First-principles data

MoO₂I* on O-precovered Mo(110), 6.2 O nm⁻², surface cell area 1.12 nm² by RPBE//rev-vdW-DF2 (remark: the same calculation in rev-vdW-DF2 missed its lab check on clean surfaces; the layer rearranges into a higher form than its reference, and a lower one may exist) => adsorption energy (negative values indicate binding) -2.79 eV